First-principles data

We ran PET-MAD-S 1.6 (machine-learned potential) on a neutral N interstitial in AgSn2TeSe3 [R-3m] (28-atom cell, from the pure elements) and found that its ΔE$_{f}$ is 1.86 eV. When Pt2Si [P31m] is calculated with HSEsol, the DOS within ~0.4 eV of E$_{F}$ is 0.138 states/eV per atom. We ran r2SCAN+SOC on a CoSn$_{4}$(100) slab [P4/nbm] (film thickness 6.2 Å) and found that its magnetic moment is 0.18 μB/atom. When ordered La$_{2}$YP$_{0.5}$Sb$_{2.5}$ [P-1] is calculated with TM (remark: doubtful: it includes the strain energy of another functional's geometry), the energy relative to the composition-weighted average of La$_{6}$PSb$_{5}$ and Y$_{6}$PSb$_{5}$ in their C2/m forms is 12.91 meV atom⁻¹. When a neutral H interstitial in ZrTa2AlC2 [P63/mmc] (48-atom cell, from the pure elements) is calculated with PET-OMAD-S (machine-learned potential), the ΔE$_{f}$ is 0.08 eV. We ran optB88-vdW on the (10-11) surface of Ni3Cu2 [R-3m] (8.5 Å film) (remark: doubtful: it includes the strain energy of another functional's geometry) and found that its E$_{surf}$ is 2.40 J/m². We ran rVV10 on a 2D form of ThOPo [P4/nmm] (1L nanosheet) and found that its electron effective mass m* is 0.27 m₀. When a neutral Hg-on-Se antisite (HgSe) (site 6 of 7) in ordered Cd$_{0.875}$Hg$_{0.125}$Se$_{0.875}$Te$_{0.125}$ [P3m1] (48-atom host supercell) is calculated with HSE06, the calculated largest eigenvalue gap in the neighborhood of the Fermi level is 0.711 eV and the calculated energy of the lowest unoccupied state relative to the highest occupied state is 0.000 eV.